Computed values

Q: What does HSE06 ΔSCF on r2SCAN+rVV10 geometries give for a surface Mg atom (bonded to 5 O, and to F of the adsorbate; 0.1 Å above the adsorbate-free surface's top heavy atom; one of 4 alike) beside intact adsorbed MoF6 on pristine MgO (100) facet (adsorbate coverage of 0.71 per nm²) (remark: its lab check passed, but had no case like this; its calibration, in a metal, may not carry over; a bond of the surface opens)?
A: The core-level Mg 2p3/2 binding energy (from the vacuum level of the adsorbate-free surface, calibrated to one measured line) is 53.98 eV.